{"formula": "Ga2Ru2La", "sg": "I4/mmm, no. 139", "xc": "r2SCAN meta-GGA", "shortest Ru–Ru bond length [Å]": 2.35, "shortest Ru–Ga distance [Å]": 2.56, "shortest La–Ru distance [Å]": 3.28}
{"formula": "Pd2Y7Se2", "sg": "Imm2, no. 44", "xc": "r2SCAN meta-GGA", "shortest Y–Pd distance [Å]": 2.84, "shortest Y–Se distance [Å]": 2.99}
{"formula": "Ni12Yb2As7", "sg": "P-6, no. 174", "xc": "r2SCAN meta-GGA", "shortest Ni–As distance [Å]": 2.25, "shortest Yb–As distance [Å]": 2.92}
{"formula": "AlZn2Cu8", "sg": "Immm, no. 71", "xc": "r2SCAN meta-GGA", "shortest Cu–Cu bond length [Å]": 2.48, "shortest Cu–Zn distance [Å]": 2.49, "shortest Cu–Al distance [Å]": 2.52}
{"formula": "Al3V2Ti2", "sg": "Cmmm, no. 65", "xc": "r2SCAN meta-GGA", "shortest V–V bond length [Å]": 2.50, "shortest Ti–V distance [Å]": 2.62, "shortest Al–Al bond length [Å]": 2.67}
{"formula": "InPd7P2Te2", "sg": "I4/mmm, no. 139", "xc": "r2SCAN meta-GGA", "shortest Pd–P distance [Å]": 2.31, "shortest Pd–Te distance [Å]": 2.72, "shortest Pd–In distance [Å]": 2.78}
{"formula": "MnInPuCl6", "sg": "P-31c", "xc": "r2SCAN+U+rVV10", "shortest Mn–Cl distance [Å]": 2.55, "shortest Pu–Cl distance [Å]": 2.73, "shortest In–Cl distance [Å]": 3.12}
{"formula": "Ca3Ir4Al7", "sg": "C2/m", "xc": "r2SCAN meta-GGA", "shortest Ir–Al distance [Å]": 2.47, "shortest Ca–Ir distance [Å]": 3.00}
{"formula": "(NH4)2PdBr6", "sg": "Fm-3m", "xc": "r2SCAN+rVV10", "shortest N–H distance [Å]": 1.03, "shortest Pd–Br distance [Å]": 2.48}
{"formula": "PbRhCeH2", "sg": "P63/mmc, no. 194", "xc": "r2SCAN meta-GGA", "shortest Rh–H distance [Å]": 1.69, "shortest Pb–H distance [Å]": 2.47, "shortest Ce–H distance [Å]": 2.73}
{"formula": "Hf2Pt3Ag", "sg": "P4mm", "xc": "r2SCAN meta-GGA", "shortest Hf–Pt distance [Å]": 2.74, "shortest Pt–Pt bond length [Å]": 2.80, "shortest Pt–Ag distance [Å]": 2.81}
{"formula": "Na3Ag2Sn4", "sg": "C2/m", "xc": "r2SCAN meta-GGA", "shortest Ag–Sn distance [Å]": 2.77, "shortest Na–Ag distance [Å]": 3.13, "shortest Na–Sn distance [Å]": 3.24}
{"formula": "AuCu2Pd2Mn", "sg": "Pmc21, no. 26", "xc": "r2SCAN meta-GGA", "shortest Pd–Cu distance [Å]": 2.53, "shortest Cu–Au distance [Å]": 2.68, "shortest Mn–Pd distance [Å]": 2.70}
{"formula": "Ca2GeSe3", "sg": "Immm, no. 71", "xc": "r2SCAN+rVV10", "shortest Ge–Se distance [Å]": 2.87, "shortest Ca–Se distance [Å]": 2.91}
{"formula": "Zn2Cd2NaAs3", "sg": "R-3m, no. 166", "xc": "r2SCAN meta-GGA", "shortest Zn–As distance [Å]": 2.45, "shortest Cd–As distance [Å]": 2.68, "shortest Na–As distance [Å]": 3.14}
{"formula": "Zr4BiTe3", "sg": "Pmmn, no. 59", "xc": "r2SCAN+rVV10", "shortest Zr–Te distance [Å]": 2.94, "shortest Bi–Zr distance [Å]": 3.00}
{"formula": "C11H10N2O2S2", "sg": "P-1, no. 2", "xc": "r2SCAN+rVV10", "shortest C–H distance [Å]": 1.08, "shortest C–O distance [Å]": 1.24, "shortest N–N bond length [Å]": 1.27, "shortest C–N distance [Å]": 1.36, "shortest C–C bond length [Å]": 1.38, "shortest C–S distance [Å]": 1.70}
{"formula": "GaIr2B2", "sg": "I4/mmm, no. 139", "xc": "r2SCAN meta-GGA", "shortest Ir–B distance [Å]": 2.16, "shortest Ir–Ga distance [Å]": 2.64}
{"formula": "CuRhHfMg", "sg": "F-43m, no. 216", "xc": "r2SCAN meta-GGA", "shortest Hf–Rh distance [Å]": 2.75, "shortest Mg–Cu distance [Å]": 2.75}
{"formula": "Au2LaCa3", "sg": "Pmc21, no. 26", "xc": "r2SCAN meta-GGA", "shortest Ca–Au distance [Å]": 3.04, "shortest La–Au distance [Å]": 3.13}
{"formula": "Zr2UY3N6", "sg": "C2/m, no. 12", "xc": "r2SCAN meta-GGA", "shortest U–N distance [Å]": 2.30, "shortest Zr–N distance [Å]": 2.33, "shortest Y–N distance [Å]": 2.44}
{"formula": "NpSr2Tl2O6", "sg": "C2/m, no. 12", "xc": "r2SCAN meta-GGA", "shortest Np–O distance [Å]": 2.05, "shortest Sr–O distance [Å]": 2.51, "shortest Tl–O distance [Å]": 2.69}
{"formula": "BiAu3La", "sg": "Cmcm, no. 63", "xc": "r2SCAN meta-GGA", "shortest Au–Au bond length [Å]": 2.71, "shortest Au–Bi distance [Å]": 2.99, "shortest La–Au distance [Å]": 3.26}
{"formula": "Ga5InRh6", "sg": "Cmmm, no. 65", "xc": "r2SCAN meta-GGA", "shortest Rh–Ga distance [Å]": 2.58, "shortest Rh–In distance [Å]": 2.67}
{"formula": "VRb3Te3Se", "sg": "R3m, no. 160", "xc": "r2SCAN+rVV10", "shortest V–Se distance [Å]": 2.24, "shortest V–Te distance [Å]": 2.53, "shortest Rb–Se distance [Å]": 3.30}
{"formula": "C7H7Cl2N", "sg": "P21/c, no. 14", "xc": "r2SCAN+rVV10", "shortest C–H distance [Å]": 1.08, "shortest C–N distance [Å]": 1.34, "shortest C–Cl distance [Å]": 1.82}
{"formula": "Ga2Pb2S5", "sg": "Pbca, no. 61", "xc": "r2SCAN meta-GGA", "shortest Ga–S distance [Å]": 2.24, "shortest Pb–S distance [Å]": 2.84}
{"formula": "NaBaYB2O6", "sg": "R-3, no. 148", "xc": "r2SCAN meta-GGA", "shortest B–O distance [Å]": 1.37, "shortest Y–O distance [Å]": 2.23, "shortest Na–O distance [Å]": 2.39, "shortest Ba–O distance [Å]": 2.82}
{"formula": "RbTlH4P2O8", "sg": "P21, no. 4", "xc": "r2SCAN meta-GGA", "shortest H–O distance [Å]": 1.02, "shortest P–O distance [Å]": 1.51, "shortest Rb–O distance [Å]": 2.83, "shortest Tl–O distance [Å]": 2.84}
{"formula": "Y2ZnGe3", "sg": "Pnma", "xc": "r2SCAN meta-GGA", "shortest Ge–Ge bond length [Å]": 2.51, "shortest Zn–Ge distance [Å]": 2.53, "shortest Y–Ge distance [Å]": 2.96}
{"formula": "InPb2I5", "sg": "I4/mcm, no. 140", "xc": "r2SCAN+rVV10", "shortest Pb–I distance [Å]": 3.14, "shortest In–I distance [Å]": 3.72}
{"formula": "Sc3NiRh2Ga3", "sg": "P-62m", "xc": "r2SCAN meta-GGA", "shortest Ni–Ga distance [Å]": 2.47, "shortest Rh–Ga distance [Å]": 2.67, "shortest Sc–Rh distance [Å]": 2.74}